DFT results

Ga2NAs [R3m, #160] was studied in LDA (remark: doubtful: it includes the strain energy of another functional's geometry), where its enthalpy of formation equals -0.20 eV/atom. AlGa3TeSeS2 [P1, #1] was studied in SevenNet-l3i5 (machine-learned potential), where its enthalpy of formation equals -0.52 eV/atom.